Computed values

## Mg2ZnO3, (001)-oriented film, ~13 Å thick ({100} of the parent cubic lattice), outermost Zn replaced by Hg
HSE06 results
EA: 3.15 eV

## (001)-oriented orthorhombic HfSn2GeO8 surface (Immm, no. 71), slab thickness = 10.0 Å
HSE06 results
EA: 5.45 eV

## ordered In2SSe1.5Te0.5, neutral missing selenium atom (site 2 of 3) in a sheet, periodic cell with 20 atoms
PBEsol results
remark: doubtful
EA: 5.26 eV

## (11-20)-oriented rhombohedral lead metastannate surface (R-3c, no. 167), slab thickness = 8.7 Å
r2SCAN results
EA: 4.02 eV

## (100)-oriented orthorhombic ordered In0.6Al0.4P0.4As0.6 surface (Imm2, no. 44), slab thickness = 8.2 Å
r2SCAN results
EA: 3.92 eV

## (110)-oriented half-Heusler ScNiBi surface (F-43m, no. 216), slab thickness = 4.4 Å
PBEsol results
EA: 3.51 eV

## (010)-oriented monoclinic ZnSnPSb surface (Cc, no. 9), slab thickness = 12.7 Å
PBEsol results
EA: 4.48 eV

## In2PAs (Cm), (010) surface, 8.5 Å film
LDA results
EA: 4.15 eV

## MgCdZn2O4 (I-4m2), (100) surface, 6.6 Å film
r2SCAN results
EA: 3.55 eV

## ordered GeSe0.5Te0.5, 2D form
SCAN results
remark: doubtful
EA: 3.47 eV

## Sr2AgBi (Fm-3m), (110) surface, 5.6 Å film
r2SCAN results
EA: 2.78 eV

## (010)-oriented monoclinic La3NPBi surface (P2_1/m, no. 11), slab thickness = 4.3 Å
optPBE-vdW results
EA: 2.85 eV